First-principles data

La2Ir3GaSi4 (P-4m2), at 6 GPa | r2SCAN | calculated band gap: 0.0 eV
tetragonal CuInTe<sub>2</sub> (#122) | optB88-vdW | calculated band gap: 0.0 eV; vs measured: band gap 1.01 eV (chalcopyrite)